CGe7 (Pmm2) | r²SCAN | electronic density of states near the Fermi level (within about 0.2 eV): 0.049 states/eV per atom